DFT results

r²SCAN gives the neutral point defect V_Ca in Ag2CaSr [Pmma] (32-atom cell, from the pure elements) a formation energy E_f of 1.86 eV. PBEsol predicts that the neutral point defect V_Hg in HgCd2Se3 [P21] (24-atom cell, from the pure elements) has a formation energy E_f of 2.38 eV. r2SCAN+D3(BJ)-ATM gives the neutral point defect H_i in pyrite-type SnN2 (24-atom cell, Sn-rich) a formation energy E_f of 2.86 eV. MACE-MPA-0 (machine-learned potential) predicts that the neutral point defect V_Ga in GaIn2N3 [C2221] (24-atom cell, from the pure elements) has a formation energy E_f of 6.48 eV. PET-OMat-S (machine-learned potential) gives the neutral point defect Ti_Ta (site 1 of 2) in CoRu4Ta2Ti3 [P4mm] (40-atom cell, from the pure elements) a formation energy E_f of -0.89 eV. r²SCAN gives the neutral point defect V_Sc in Sc2SrO4 [Cmcm] (42-atom cell, from the pure elements) a formation energy E_f of 13.45 eV. PBEsol gives a neutral O vacancy (site 1 of 4) in KSO4 [P-1] (24-atom cell, from the pure elements) a formation energy E_f of -0.34 eV. AM05 predicts that the neutral point defect Vac_Ga (4-fold site) in Ga2VO4 [Imma] (28-atom cell, from the pure elements) (remark: doubtful: it includes the strain energy of another functional's geometry) has a formation energy E_f of -0.48 eV.